Formula & Space group & Functional & Result \\
\hline
monoclinic Cr2OCl2 & C2/m, monoclinic & r²SCAN+rVV10 & largest site-resolved magnetic moment 3.00 μB; saturation magnetic polarisation J_s 0.00 T; energy of the lowest non-ferromagnetic order relative to the ferromagnetic state -175 meV per magnetic atom \\
orthorhombic HfNaI5 & Pnna, orthorhombic & r2SCAN & net magnetic moment μ 0.00 Bohr magnetons per atom \\
cubic PdCsF3 & Pm-3m, cubic & HSE06 & net magnetic moment μ 0.00 Bohr magnetons per atom \\
orthorhombic NbCsB2O6 & Pmn21, orthorhombic & r²SCAN+rVV10 & modulus of rigidity (G) 28 GPa; Young's modulus E 73 GPa \\